| Formula | Symmetry | Case | Theory | Remark | Result |
|---|---|---|---|---|---|
| orthorhombic B4P3Sb | Amm2, orthorhombic | under uniaxial strain of -0.75% in the [100] direction | GFN1-xTB (tight binding) | - | energy relative to the unstrained cell 0.690 meV/atom; uniaxial stress, positive in tension -2.260 GPa |
| 2H-Ge | - | under uniaxial strain of -1% in the [1-100] direction | optB88-vdW | - | energy relative to the unstrained cell 0.733 meV/atom; uniaxial stress, positive in tension -1.041 GPa |
| zinc-blende CdSe | - | under uniaxial strain of +2% in the [110] direction, other dimensions fixed | MACE-MPA-0+D3(BJ) (machine-learned potential) | - | energy relative to the unstrained cell 2.245 meV/atom; uniaxial stress, positive in tension 1.228 GPa |
| rhombohedral GaS | R-3m, rhombohedral | under uniaxial strain of -1% in the [11-20] direction | r2SCAN+D3(BJ) | - | energy relative to the unstrained cell 0.813 meV/atom; uniaxial stress, positive in tension -1.132 GPa |
| orthorhombic TaPt | Pmma, orthorhombic | under uniaxial strain of -2% in the [001] direction | EAM (force field) | doubtful: it relaxed to a cell whose proportions differ from the given one's by over 8% | energy relative to the unstrained cell 2.895 meV/atom; uniaxial stress, positive in tension -2.801 GPa |
| monoclinic RbKO2 | C2/c, monoclinic | under uniaxial strain of +0.75% in the [001] direction | PET-MAD-S 1.6+D3(BJ) (machine-learned potential) | - | energy relative to the unstrained cell 0.094 meV/atom; uniaxial stress, positive in tension 0.192 GPa |
| orthorhombic TaPt2 | Cmcm, orthorhombic | +1.5% [001]/[100] shear strain | PET-MAD-S 1.6 (machine-learned potential) | - | energy relative to the unstrained cell 1.228 meV/atom; shear stress 1.595 GPa |
| Sc6As2PSe3 | C2/m | -1.2% uniaxial strain along [100] | PET-OMat-S (machine-learned potential) | - | energy relative to the unstrained cell 1.199 meV/atom; uniaxial stress, positive in tension -1.601 GPa |
| InGa3P3Sb | P3m1 | +0.8% biaxial strain in the (11-20) plane | GGA-PBEsol | - | energy relative to the unstrained cell 1.190 meV/atom; mean in-plane stress, positive in tension 1.071 GPa |
| orthorhombic Mn2RhB2 | Cmmm, orthorhombic | +4.5% [010]/[001] shear strain | SevenNet-0 (machine-learned potential) | - | energy relative to the unstrained cell 1.943 meV/atom; shear stress 1.465 GPa |
| tetragonal perovskite PbTiO3 | - | under uniaxial strain of -2% in the [100] direction | GGA-PBEsol | - | energy relative to the unstrained cell 1.684 meV/atom; uniaxial stress, positive in tension -2.011 GPa |
| orthorhombic YPb2 | Cmcm, orthorhombic | ε_biax = +1.5% in the (100) plane | LDA | - | energy relative to the unstrained cell 3.690 meV/atom; mean in-plane stress, positive in tension 1.494 GPa |
| rhombohedral Pb2CdSn2S5 | R-3m, rhombohedral | ε_biax = +0.75% in the (0001) plane | r²SCAN | - | energy relative to the unstrained cell 0.784 meV/atom; mean in-plane stress, positive in tension 0.679 GPa |
| tetragonal Sc2S | P4/nmm, tetragonal | (100) biaxial strain, ε∥ = +1.5%, ε⊥ = 0 | PET-OMat-S (machine-learned potential) | - | energy relative to the unstrained cell 4.218 meV/atom; mean in-plane stress, positive in tension 2.129 GPa |
| Cu2SnS3 | Imm2 | +1% biaxial strain in the (001) plane | HSE | - | energy relative to the unstrained cell 0.973 meV/atom; mean in-plane stress, positive in tension 0.776 GPa |
| SnS2 | R-3m | +1.6% biaxial strain in the (0001) plane | r2SCAN+D3(BJ) | - | energy relative to the unstrained cell 5.749 meV/atom; mean in-plane stress, positive in tension 2.436 GPa |
| tetragonal Cs2KZrOH5 | I4mm, tetragonal | under uniaxial strain of +0.5% in the [100] direction | GGA-PBEsol | - | energy relative to the unstrained cell 0.048 meV/atom; uniaxial stress, positive in tension 0.153 GPa |
| MgAl2O4 spinel | Fd-3m | -4.5% uniaxial strain along [111], other dimensions held | PET-OMat-S (machine-learned potential) | - | energy relative to the unstrained cell 23.82 meV/atom; uniaxial stress, positive in tension -17.98 GPa |
| tetragonal BaPt2As | I-42d, tetragonal | under uniaxial strain of -1% in the [110] direction | HISS | - | energy relative to the unstrained cell 0.261 meV/atom; uniaxial stress, positive in tension -0.285 GPa |
| Ti3TaNb2W3Al3 | Imm2 | -1% biaxial strain in the (001) plane | GGA-PBEsol | - | energy relative to the unstrained cell 1.445 meV/atom; mean in-plane stress, positive in tension -1.452 GPa |
| delafossite ScCuO2 | R-3m | +1.5% biaxial strain in the (11-20) plane, other dimensions held | GGA-PBEsol | - | energy relative to the unstrained cell 7.021 meV/atom; mean in-plane stress, positive in tension 5.783 GPa |
| Mo4S3SeTe4 | P3m1 | -1.6% biaxial strain in the (0001) plane | rVV10 | - | energy relative to the unstrained cell 6.891 meV/atom; mean in-plane stress, positive in tension -3.138 GPa |
| trirutile MgTa2O6 | - | ε_biax = -1.5% in the (001) plane | PET-OMat-S+D3(BJ) (machine-learned potential) | - | energy relative to the unstrained cell 5.595 meV/atom; mean in-plane stress, positive in tension -5.249 GPa |
| L12 MnNi3 | Pm-3m | +1% uniaxial strain along [110] | PET-OMat-S (machine-learned potential) | - | energy relative to the unstrained cell 0.802 meV/atom; uniaxial stress, positive in tension 2.255 GPa |
| tetragonal AgCuAl2Te4 | I-4, tetragonal | ε_biax = +1% in the (100) plane | PET-OMAD-S (machine-learned potential) | - | energy relative to the unstrained cell 0.987 meV/atom; mean in-plane stress, positive in tension 0.545 GPa |
| tetragonal SrCuTeF | P4/nmm, tetragonal | under uniaxial strain of -2.4% in the [100] direction | GGA-PBEsol | - | energy relative to the unstrained cell 3.212 meV/atom; uniaxial stress, positive in tension -2.151 GPa |
| Au2AsPO8 | C2 | +3.6% uniaxial strain along [010], other dimensions held | SCAN+rVV10 | doubtful: it relaxed to a cell whose proportions differ from the given one's by over 8% | energy relative to the unstrained cell 0.780 meV/atom; uniaxial stress, positive in tension 0.932 GPa |
| orthorhombic GaAl3Sb3As | Pmm2, orthorhombic | ε_biax = -1.5% in the (100) plane | GGA-PBEsol | - | energy relative to the unstrained cell 4.581 meV/atom; mean in-plane stress, positive in tension -1.801 GPa |
| L21 TiRu2Ge | - | +1.8% [110]/[001] shear strain | HSE | - | energy relative to the unstrained cell 1.983 meV/atom; shear stress 2.596 GPa |
| cubic In3AlN4 | P-43m, cubic | ε_biax = +2% in the (001) plane | r2SCAN+rVV10 | - | energy relative to the unstrained cell 5.538 meV/atom; mean in-plane stress, positive in tension 3.145 GPa |
| Sn2Ge4SiC | Fmm2 | +1.6% uniaxial strain along [001] | SevenNet-0 (machine-learned potential) | doubtful: it relaxed to a cell whose proportions differ from the given one's by over 8% | energy relative to the unstrained cell 0.726 meV/atom; uniaxial stress, positive in tension 0.634 GPa |
| tetragonal Sr2PtH4 | I4/mmm, tetragonal | ε_biax = -2% in the (001) plane | r2SCAN+D3(BJ) | - | energy relative to the unstrained cell 3.773 meV/atom; mean in-plane stress, positive in tension -2.169 GPa |